{"formula": "Sc3Zn3O", "sg": "Fd-3m", "case": "(111) surface", "xc": "DFT-r2SCAN", "r2SCAN energy change on adsorption of H2 without dissociation [eV]": -0.26}